Computed values

crystal	space group	functional	electron density-of-states effective mass [m₀]	electron effective density of states (Nc) at 300 K [cm⁻³]	CB1–CB2 separation [eV]	hole effective mass [m₀]	m*<sub>DOS</sub>,h [m₀]	effective density of states in the valence band at 300 K [cm⁻³]
TlY<sub>2</sub>F<sub>7</sub>	Cmmm	r2SCAN meta-GGA	1.8	6e+19	0.70	6.7	6.4	4.1e+20